HSE06 run on BaSrCa4F12 [C2/m, no. 12] (remark: doubtful: it includes the strain energy of another functional's geometry) finished: alloy formation enthalpy from the Immm parent compounds BaCa2F6 and SrCa2F6 = 2.487 meV/atom